Computed values

According to HSEsol, TaW2Mo in Imm2 has a cell volume per atom of 15.9 A^3/atom.
According to DFT-LDA, ordered Sn0.25Si0.125Ge0.625 in Cm (+3% biaxial strain parallel to (001)) (remark: without LO-TO splitting) has a highest-frequency Γ mode without LO–TO splitting of 361 cm^-1.